DFT results

Within DFT-PBE, Mn3Co3AsSbP (P-6) is found to have a density of 7.963 g/cm³, a mean distance to the nearest neighbour of 2.341 Å, a lattice constant a of 6.163 Å, a lattice constant c of 3.609 Å, a mean distance from P to its 3 nearest neighbours of 2.210 Å and a mean distance from Sb to its 3 nearest neighbours of 2.477 Å.
Within DFT-PBEsol, the osmium ruthenium phosphide OsRu3P8 (C2/m) (remark: doubtful) is found to have a mean electronic relative permittivity of 19.00 and a long-wavelength refractive index (mean over directions) of 4.359.
A neutral Sc vacancy in Y2ScInN4 (R3m) (under -3.6% of biaxial strain in the (0001) plane, 32-atom cell) was studied in DFT-PBEsol (remark: doubtful: the moment doesn't fit the electron count, so bands are partly filled on this k-mesh), where its net spin moment of the cell equals 2.12 μB and its largest spin moment on one atom equals 0.384 μB.
The (11-20) surface of InGaP2 (P3m1) (4.0 Å film) was studied in PBEsol+D3(BJ), where its electron affinity equals 3.72 eV.
A neutral W monovacancy in C11b tungsten silicide (27-atom simulation cell, W-rich chemical potentials) was studied in RPBE (remark: doubtful: it includes the strain energy of another functional's geometry), where its formation energy equals 2.97 eV.
The (10-10) surface of breithauptite (NiSb) (P63/mmc) (6.9 Å film) was studied in DFT-PBE, where its density of states within about 0.2 eV of the Fermi level equals 0.914 states/eV per atom.
the Heusler ScCu2In (110) surface (thickness t = 4.5 Å) was studied in DFT-PBEsol, where its mean distance to the nearest neighbour equals 2.660 Å, its distance between the film's outermost nuclei equals 2.357 Å and its shortest distance between two atoms equals 2.646 Å.
The (10-10) surface of NaHg2 (P6/mmm) (13.5 Å film) was studied in revPBE, where its work function equals 2.93 eV.
Within DFT-PBEsol, the chromium titanium hafnium nitride CrTiHfN3 (I4mm) is found to have a volume of 9.9 Å³/atom.
the intermetallic Au3AgIn (11-20) surface (P3m1) (thickness t = 6.9 Å) was studied in DFT (LDA) (remark: doubtful: it includes the strain energy of another functional's geometry), where its surface energy equals 1.19 J/m2.
The (111) surface of VPt3 (Pm-3m) (8.9 Å film) was studied in DFT-PBEsol, where its mean distance to the nearest neighbour equals 2.610 Å, its distance between the film's outermost nuclei equals 6.703 Å and its shortest distance between two atoms equals 2.563 Å.
Within DFT-PBEsol, the barium strontium ruthenium oxide BaSrRuO4 (I4mm) is found to have a density of states within about 0.2 eV of the Fermi level of 0.526 states/eV per atom.
Within DFT-PBE, the potassium silver antimonide K2AgSb (Cmcm) is found to have a mean electronic relative permittivity of 7.342 and a long-wavelength refractive index (mean over directions) of 2.710.
the zirconium indium nitride Zr3InN4 (Pm-3m) was studied in PET-MAD-S 1.6 (machine-learned potential), where its transverse speed of sound in a polycrystal equals 3.934 km/s and its elastic Debye temperature equals 563.9 K.
Within DFT-PBE, the (010) surface of Al6As3SbP2 (Cm) (6.0 Å film) (remark: doubtful) is found to have a work function of 4.84 eV.
Within DFT-PBE, a neutral Si monovacancy in 2H-carborundum (P63mc) (+1.5% biaxial strain in the (0001) plane, 36-atom supercell) is found to have a mean outward shift of the defect site's first shell of neighbours of 0.212 Å and a largest shift of a host atom of 0.232 Å.
Within DFT (r2SCAN), a neutral Ta monovacancy (3-fold site) in Ta3AlC2 MAX phase (48-atom simulation cell, with respect to the elemental phases) is found to have a formation energy of 3.51 eV.
Li2Mg3As2S (P4/mmm) was studied in DFT-PBE, where its lattice constant a equals 3.862 Å and its lattice constant c equals 9.751 Å.
the Hg3SeTe2 (100) surface (I-4m2) (thickness t = 9.0 Å) was studied in DFT (r2SCAN), where its ionization energy equals 5.22 eV.
Within DFT (r2SCAN), a neutral W vacancy in a sheet of TaNbW2S8 (36-atom cell) (remark: doubtful) is found to have a density of states within about 0.4 eV of the Fermi level of 0.452 states/eV per atom.
A 2D sheet of W2MoTeS3Se2 was studied in revTPSS, where its formation energy equals -0.65 eV/atom.
A 2D sheet of Pb3Si2C3 (P3m1) (N = 2 layers) was studied in rev-vdW-DF2, where its mean distance to the nearest neighbour equals 2.050 Å, its height between the outermost atoms equals 27.56 Å and its mean spacing of the layers equals 15.49 Å.
the In4AlPAs4 (11-20) surface (R3m) (thickness t = 4.3 Å) was studied in DFT-PBE, where its mean distance to the nearest neighbour equals 2.536 Å, its distance between the film's outermost nuclei equals 2.852 Å and its shortest distance between two atoms equals 2.424 Å.
Fe (I4/mmm) was studied in DFT-PBE, where its lattice constant a equals 2.419 Å and its lattice constant c equals 3.683 Å.
Within DFT-PBEsol, Ca2Si2AsP2Br3 (Cm) is found to have a density of 3.317 g/cm³, a mean distance to the nearest neighbour of 2.484 Å, a lattice constant a of 18.09 Å, a lattice constant b of 4.029 Å, a lattice constant c of 7.086 Å and a β of the conventional cell of 96.23 °.
Within HSEsol, Hf2SnPbSi4O16 (Imm2) is found to have a calculated band gap of 2.90 eV.
ScCu2GaO4 (P-3m1) was studied in MACE-MPA-0 (machine-learned potential), where its volume equals 12.4 Å³/atom.
Within HSE06@PBE, 2H-tungsten(IV) selenide is found to have a calculated widest gap near the Fermi level of 1.315 eV and a calculated gap between filled and empty levels of 1.315 eV. Experimentally, it has a band gap of 1.22 eV (indirect).
Within hybrid DFT (HSE06), a (100) film of SnO2 (about 11 Å thick) is found to have an ionization energy of 8.27 eV.
A neutral In vacancy (site 3 of 3) in In3GaTe2Se2 (P3m1) (32-atom cell, from the pure elements) was studied in PBE+D3(BJ), where its formation energy equals 1.84 eV.
Within DFT (LDA), a neutral Ag-on-In antisite in Cu3Au-type Ag3In (32-atom simulation cell, In-rich chemical potentials) is found to have a formation energy of 0.16 eV.
Within r2SCANh, the Ti2Pt2GeSi (11-20) surface (R3m) (thickness t = 4.2 Å) (remark: doubtful: the step to a band edge, which was taken from another method's bands, may not hold here) is found to have a calculated band gap of 0.54 eV.